With PBEsol on HSE06 geometries, we obtain for C on Si's site next to interstitial H in 3C-SiC in F-43m (3C polytype, charge 0, spin 1/2, about C3v symmetry, nucleus: C with 3 C at 1.57 Å and 1 H at 1.65 Å, part of the defect and with the most spin) an isotropic ¹³C hyperfine coupling constant of 39.6 MHz, a ¹³C anisotropic hyperfine parameter b (A∥ = a + 2b) of 31.3 MHz and a spin density integrated over the atom's Voronoi cell of 0.269 electrons.

With PBEsol on HSE06 geometries, we obtain for S_C–Ge_C in diamond (C) (charge -1, spin 1/2, about Cs symmetry, nucleus: C with 4 C at 1.53 to 1.55 Å, 2.36 Å from the atom with the most spin, mean of 2 alike) an isotropic ¹³C hyperfine coupling constant of 23.8 MHz, a ¹³C anisotropic hyperfine parameter b (A∥ = a + 2b) of 0.93 MHz and a spin density integrated over the atom's Voronoi cell of 0.017 electrons.